Compound & Symmetry & System & Method & Remark & Result \\
\hline
Ni$_3$Ca & R$\bar{3}$m & - & SOGGA11 & doubtful & net magnetic moment μ 0.2 μB/atom \\
Al$_2$MnCr & P4mm & (110) surface plane, 10.2-Å-thick slab & optB86b-vdW & - & calculated E$_g$ 0.0 eV \\
ScCaB$_4$ & P6/mmm & (11$\bar{2}$0) surface plane, 4.8-Å-thick slab & r2SCAN meta-GGA & - & density of electronic states g(E) within roughly 0.2 eV on either side of the Fermi level 0.719 states/eV per atom \\
Ga$_2$CuAu$_4$Sr & R$\bar{3}$m & lithium substituting for copper, substituted fraction x = 1/4 & HSE06 hybrid DFT & - & density of electronic states g(E) within roughly 0.4 eV on either side of the Fermi level 0.307 states/eV per atom \\
Al$_3$TiN$_4$ & I4/mmm & lead substituting for titanium, dopant: Pb, 20% & HISS & - & density of electronic states g(E) within roughly 0.4 eV on either side of the Fermi level 0.117 states/eV per atom \\
Zn$_2$ScGe & P4/mmm & silicon substituting for germanium, substituted fraction x = 1/8 & r2SCAN meta-GGA & - & energy of substitution 0.2 eV \\
TaSi$_2$ (tantalum disilicide) & P3$_2$12 & titanium substituting for silicon, substituted fraction x = 1/18 & DFT (PBEsol) & - & energy of substitution 1.1 eV \\
GaIn$_3$Se$_3$S & Pm & - & DFT-LDA & - & directionally averaged hole effective mass (harmonic mean) 0.138 m_0 \\
delafossite ScCuO2 & R-3m & Hf substituting for Cu, 1 in 7 & r2SCAN+rVV10 & - & energy of substitution -0.2 eV \\
GaRh$_2$BaAs & I4mm & phosphorus substituting for arsenic, substituted fraction x = 1/5 & PET-OMat-S (machine-learned potential) & - & energy of substitution -0.5 eV \\
Al$_2$Ga$_3$P$_4$Sb & Cm & - & HISS & - & calculated E$_g$ 1.7 eV \\
BiFeO$_4$ & Cmmm & - & PBEsol+DMFT & - & max. long-lived d moment (PM state) 4.660 μB; largest unscreened (instantaneous) d-shell local moment 4.694 μB \\
Hf$_5$Si$_4$ & P$\bar{3}$1m & neutral missing hafnium atom (8-fold site), 54-site supercell, μ_Si at the Si-rich limit & r2SCAN meta-GGA & - & defect formation enthalpy ΔH$_f$ 1.5 eV \\
Sn3SeTe2 & P-3m1 & (11-20) surface, 4.4 Å film & HSE06 hybrid DFT & - & E$_{vac}$ − E$_{VBM}$ 5.0 eV \\
Zn$_3$PdY$_3$Si$_2$ & P$\bar{6}$2m & - & DFT (PBEsol) & - & density of electronic states g(E) within roughly 0.2 eV on either side of the Fermi level 0.424 states/eV per atom; polycrystalline shear modulus in the Voigt-Reuss-Hill approximation 51.19 GPa; E$_{Hill}$ 130.4 GPa; elastic stiffness constant C$_{11}$ 144.2 GPa; elastic stiffness constant C$_{12}$ 42.82 GPa; elastic stiffness constant C$_{13}$ 90.09 GPa \\
Sc2S3 & Fddd & Br substituting for S (site 2 of 2), 1 in 24 & DFT (PBEsol) & - & energy of substitution 0.1 eV \\